Computed values

PbFCl-type ZrOS (-3.6% biaxial strain in the (110) plane, other dimensions held) was studied in LDA, where its mean electron mass equals 0.38 m_e.